DFT results

crystal & space group & method & remark & result \\
\hline
AgSc$_3$As$_2$Se$_2$ & P-4m2 & SevenNet-l3i5 (machine-learned potential) & - & K$_0$ 44 GPa \\
TiNbMo & Imma & OFR2 & doubtful: it includes the strain energy of another functional's geometry & ΔE$_f$ 0.08 eV per atom \\